{"formula": "NaCrF6", "sg": "R-3", "xc": "r2SCAN+U", "density [g/cm³]": 2.88, "energy above competing phases [meV/atom]": -30}
{"formula": "Pd3Pb2S2", "sg": "I213, #199", "xc": "r²SCAN", "density [g/cm³]": 8.96, "energy above competing phases [meV/atom]": 10, "cohesive energy [eV/atom]": 3.89, "states at Fermi level [per eV per atom]": 0.32, "expt.": "Pd3Pb2S2 (laflammeite, monoclinic): density = 9.41 g/cm³ (natural mineral, calculated from X-ray cell)"}
{"formula": "Al2SnO5", "sg": "C2/c, #15", "xc": "r²SCAN", "density [g/cm³]": 5.39, "energy above competing phases [meV/atom]": 45, "cohesive energy [eV/atom]": 5.80}
{"formula": "CsAsF6", "sg": "R-3m", "xc": "r2SCAN+rVV10", "density [g/cm³]": 4.00, "energy above competing phases [meV/atom]": 7, "cohesive energy [eV/atom]": 3.85}